When the (110) surface of MnAu2Zn in Fm-3m (4.4 Å film) is calculated with r2SCAN+rVV10 (remark: doubtful), the spin polarisation near the Fermi level is -22.59 %.